DFT results

[DFT (PBE)] B3BiAsSb (P3m1): bulk modulus B = 93 GPa
[HSE06@PBE] Ge3Si3N8 (R3), +0.75% axial strain in the [0001] direction: calculated band gap = 4.5 eV